Simulation summary

1. N dangling bond with three Ga back bonds close to the interface of Al$_{2}$SiO$_{5}$ on (0001) GaN, 1.1 Å into the GaN from interface 2, the N face, (000-1), of GaN against Al2SiO5, total charge 0, reaction: N• + H2 → N-H + H: r²SCAN+rVV10 (remark: one path at one site in one model; a doubtful saddle; no saddle lies above both ends; the released atom ends up bonded, not free; not checked against measurements) barrier height for the reverse reaction 0.73 eV
2. In substituting for one Rh atom at a depth of 2.2 Å in Rh(111): rev-vdW-DF2 In height above the topmost atoms of the clean surface -2.11 Å, In displacement from the ideal lattice site 0.05 Å, shortest In–Rh distance 2.72 Å, Bader net atomic charge Q(In) 0.78 e, maximum host-atom displacement 0.10 Å